Calculated properties

| compound | space group | functional | remark | top zone-centre optical mode [cm^-1] |
|---|---|---|---|---|
| cubic TaAgCu$_4$ | F$\bar{4}$3m, #216 | HISS | without LO-TO splitting | 358 |